Computed values

| crystal | space group | theory | remark | largest spin moment on one atom [μB] |
|---|---|---|---|---|
| monoclinic Cd6Hg4Zn2SbSe11 | Cm | DFT (LDA) | doubtful: the moment doesn't fit the electron count, so bands are partly filled on this k-mesh | 0.221 |